Relaxed structures from a DFT study of the reaction CoH(PF3)4* → Co(PF3)4* + H* on Si-terminated CoSi2(111) precovered with 4.0 CH3 per nm²

They can include metastable forms and reference structures, such as a clean host or a free molecule. Learned potentials proposed many of the starting structures, and made any amorphous part.

A slab (C6Co48H18Si96), relaxed in rev-vdW-DF2 with the first 72 atoms held:
168
Lattice="13.1029 0 0 -6.5515 11.3475 0 0 0 30" pbc="T T F"
Si 4.368 0 6
Si 10.919 0 6
Si 1.092 1.891 6
Si 7.643 1.891 6
Si -2.184 3.783 6
Si 4.368 3.783 6
Si 1.092 5.674 6
Si 7.643 5.674 6
Si -2.184 7.565 6
Si 4.368 7.565 6
Si -5.46 9.456 6
Si 1.092 9.456 6
Co 2.184 0 6.772
Co 8.735 0 6.772
Co -1.092 1.891 6.772
Co 5.46 1.891 6.772
Co 2.184 3.783 6.772
Co 8.735 3.783 6.772
Co -1.092 5.674 6.772
Co 5.459 5.674 6.772
Co -4.368 7.565 6.772
Co 2.184 7.565 6.772
Co -1.092 9.456 6.772
Co 5.459 9.456 6.772
Si 0 0 7.544
Si 6.551 0 7.544
Si 3.276 1.891 7.544
Si 9.827 1.891 7.544
Si 0 3.783 7.544
Si 6.551 3.783 7.544
Si -3.276 5.674 7.544
Si 3.276 5.674 7.544
Si 0 7.565 7.544
Si 6.551 7.565 7.544
Si -3.276 9.456 7.544
Si 3.276 9.456 7.544
Si 2.184 0 9.088
Si 8.735 0 9.088
Si -1.092 1.891 9.088
Si 5.46 1.891 9.088
Si 2.184 3.783 9.088
Si 8.735 3.783 9.088
Si -1.092 5.674 9.088
Si 5.459 5.674 9.088
Si -4.368 7.565 9.088
Si 2.184 7.565 9.088
Si -1.092 9.456 9.088
Si 5.459 9.456 9.088
Co 0 0 9.861
Co 6.551 0 9.861
Co 3.276 1.891 9.861
Co 9.827 1.891 9.861
Co 0 3.783 9.861
Co 6.551 3.783 9.861
Co -3.276 5.674 9.861
Co 3.276 5.674 9.861
Co 0 7.565 9.861
Co 6.551 7.565 9.861
Co -3.276 9.456 9.861
Co 3.276 9.456 9.861
Si 4.368 0 10.633
Si 10.919 0 10.633
Si 1.092 1.891 10.633
Si 7.643 1.891 10.633
Si -2.184 3.783 10.633
Si 4.368 3.783 10.633
Si 1.092 5.674 10.633
Si 7.643 5.674 10.633
Si -2.184 7.565 10.633
Si 4.368 7.565 10.633
Si -5.46 9.456 10.633
Si 1.092 9.456 10.633
Si 3.26 1.89 12.18
Si 9.82 1.888 12.179
Si -0.008 3.78 12.163
Si 6.551 3.784 12.177
Si -3.278 5.686 12.181
Si 3.268 5.663 12.183
Si 0.007 7.564 12.166
Si 6.561 7.567 12.165
Si 3.276 9.447 12.16
Si -3.284 9.462 12.165
Si -6.549 11.343 12.166
Si 0.01 11.346 12.181
Co 4.37 0.011 12.938
Co 7.642 1.897 12.947
Co 4.361 3.769 12.931
Co 10.9 3.787 12.936
Co 4.37 7.548 12.949
Co 1.077 1.893 12.975
Co 1.083 5.663 12.97
Co 7.647 5.674 12.953
Co -2.179 7.58 12.958
Co -5.455 9.46 13.015
Co 1.107 9.451 12.973
Co 4.359 11.341 12.954
Si 11.996 1.893 13.633
Si -1.101 5.673 13.637
Si 5.446 9.446 13.598
Si -1.089 9.468 13.632
Si 2.194 0.01 13.662
Si 8.734 0.005 13.684
Si 5.462 1.893 13.7
Si 2.185 3.779 13.691
Si 8.731 3.787 13.709
Si 5.461 5.662 13.665
Si -4.362 7.56 13.665
Si 2.187 7.555 13.65
Si 4.38 3.769 15.233
Si 4.385 0.017 15.258
Si 1.077 1.911 15.322
Si 7.644 1.913 15.252
Si -2.194 3.797 15.254
Si 1.09 5.66 15.316
Si 7.645 5.685 15.275
Si -2.149 7.604 15.301
Si 4.406 7.553 15.296
Si 1.147 9.452 15.32
Si 4.367 11.342 15.301
Si -5.415 9.467 15.397
Co 5.48 9.454 15.822
Co 2.215 0.039 15.917
Co 11.986 1.91 15.883
Co 5.471 5.64 15.943
Co -1.098 5.68 15.888
Co 2.222 7.544 15.904
Co -4.33 7.559 15.922
Co -1.048 9.492 15.88
Co 8.741 0.031 15.967
Co 5.474 1.903 16.02
Co 2.206 3.78 15.978
Co 8.727 3.794 16.03
Si 6.567 0.019 16.614
Si 3.3 1.907 16.63
Si 9.832 1.909 16.615
Si -3.255 5.682 16.589
Si 3.305 5.66 16.597
Si 0 0.017 16.672
Si -0.005 3.79 16.708
Si 6.551 3.784 16.676
Si 0.018 7.575 16.674
Si 6.566 7.555 16.697
Si -3.229 9.482 16.693
Si 3.309 9.462 16.693
C -0.023 0.061 18.58
C -0.109 3.8 18.608
C 6.619 7.439 18.597
C 0.022 7.578 18.582
C 3.279 9.425 18.596
C -3.167 9.566 18.594
H 12.146 0.519 18.937
H 0.827 0.656 18.948
H -1.165 3.796 18.922
H 7.118 6.496 18.87
H 2.257 9.629 18.949
H -2.509 10.396 18.897
H 0.394 2.914 19.02
H 0.383 4.698 19.006
H 0.85 6.958 18.958
H -0.928 7.173 18.961
H 5.601 7.429 19.013
H 7.183 8.274 19.036
H 3.593 8.439 18.969
H -2.774 8.626 19.007
H 0.148 8.604 18.959
H -4.17 9.744 19.007
H 3.948 10.197 19.003
H 6.606 10.392 18.992
